Crystal  Symmetry  Case  Theory  Remark  Surface energy γ [J/m^2]
Al2B3As3Sb2  Imm2  (010) surface, 3.7 Å film  r2SCAN meta-GGA  doubtful: the cells may differ in a second way, such as a distortion that only some of them made, so their differences needn't come from the stated change  0.66
Cs2Sb  Pnma  (100) surface, 16.0 Å film  r2SCAN+D3(BJ)-ATM  -  0.25
(112̄0)-oriented rhombohedral CdSe₂Te₂Zn₃ surface  No. 160  8.4-Å-thick slab  r2SCAN meta-GGA  -  0.31
rhombohedral BaBiO3  R-3  (10-10) surface, 7.1 Å film  r2SCAN+SOC  doubtful: it includes the strain energy of another functional's geometry  0.65
(010)-oriented monoclinic AuCsSe₃ surface  No. 15  13.1-Å-thick slab  r2SCAN meta-GGA  -  0.16
W7Cr6  R-3m  (10-11) surface, 8.2 Å film  DFT (PBEsol)  -  3.63
Mg4La2AuAg  Amm2  (110) surface, 8.0 Å film  HSE06 hybrid DFT  doubtful: it includes the strain energy of another functional's geometry  1.09
(110)-oriented cubic Ni₂SnU surface  No. 225  4.5-Å-thick slab  PBEsol+SOC  -  1.55
(001)-oriented tetragonal Pt₈Ta surface  No. 139  7.8-Å-thick slab  HSE06 hybrid DFT  doubtful: it includes the strain energy of another functional's geometry  2.36
(100)-oriented orthorhombic AlAsInSb surface  No. 31  10.8-Å-thick slab  r2SCAN meta-GGA  -  0.54
(111)-oriented cubic H₆Mg₂Ru surface  No. 225  3.8-Å-thick slab  PET-MAD-S 1.6 (machine-learned potential)  -  0.51
(100)-oriented tetragonal Si₂TaZr₂ surface  No. 127  10.2-Å-thick slab  HSE06 hybrid DFT  doubtful: it includes the strain energy of another functional's geometry  2.83
(100)-oriented tetragonal CuGaSi₂Sr surface  No. 119  8.5-Å-thick slab  MACE-MPA-0 (machine-learned potential)  -  0.77
(112̄0)-oriented hexagonal BiC₂SnY₄ surface  No. 187  9.0-Å-thick slab  DFT (PBEsol)  -  1.29
(100)-oriented tetragonal CoHfPt₂ surface  No. 139  5.8-Å-thick slab  HSE06 hybrid DFT  doubtful: it includes the strain energy of another functional's geometry  2.40
(110)-oriented cubic MgRhScZn surface  No. 216  11.3-Å-thick slab  DFT-LDA  doubtful: it includes the strain energy of another functional's geometry  1.64
(101)-oriented tetragonal Ge₂Hf₃ surface  No. 127  6.5-Å-thick slab  DFT (PBEsol)  -  2.34
Ti2HfMoC4  C2/m  (010) surface, 4.6 Å film  r2SCAN meta-GGA  -  3.52
(112̄0)-oriented hexagonal BaKSb surface  No. 194  11.9-Å-thick slab  HSE06 hybrid DFT  -  0.41
Na2ThF6  P321  (10-10) surface, 5.2 Å film  DFT (PBEsol)  -  0.31
(001)-oriented cubic K₃S₄W surface  No. 217  11.4-Å-thick slab  WC  doubtful: it includes the strain energy of another functional's geometry  0.25
(100)-oriented tetragonal Ti₅WZn₂ surface  No. 139  6.8-Å-thick slab  r2SCAN meta-GGA  -  2.10
(010)-oriented monoclinic C₄HfMoNb₂ surface  No. 12  4.7-Å-thick slab  HSE06 hybrid DFT  doubtful: it includes the strain energy of another functional's geometry  3.33
(100)-oriented monoclinic Co₂Ni₈Pt surface  No. 12  6.1-Å-thick slab  SevenNet-l3i5 (machine-learned potential)  -  2.78
(110)-oriented cubic AlFeRuTa surface  No. 216  17.0-Å-thick slab  HISS  doubtful: it includes the strain energy of another functional's geometry  3.63
(100)-oriented tetragonal AlCaMgZn₂ surface  No. 119  10.5-Å-thick slab  HSE06 hybrid DFT  doubtful: it includes the strain energy of another functional's geometry  0.95
(001)-oriented orthorhombic Gd₂S₃ surface  No. 62  22.6-Å-thick slab  PET-OMat-S (machine-learned potential)  -  0.99
(010)-oriented monoclinic O₆SnSr₂Zr surface  No. 14  5.8-Å-thick slab  SG4  doubtful: it includes the strain energy of another functional's geometry  1.11
(010)-oriented orthorhombic Ga₃Ge₂PtSc₂Y surface  No. 38  5.9-Å-thick slab  HSE06 hybrid DFT  doubtful: it includes the strain energy of another functional's geometry  1.09
(101̄0)-oriented hexagonal PdSn surface  No. 194  7.1-Å-thick slab  N12  doubtful: it includes the strain energy of another functional's geometry  0.85
(101̄0)-oriented hexagonal Al₃Ga₂RuSc₃ surface  No. 189  22.9-Å-thick slab  DFT (PBEsol)  -  1.71
YScN2  R-3m  (10-10) surface, 5.7 Å film  PET-MAD-S 1.6+D3(BJ) (machine-learned potential)  -  3.12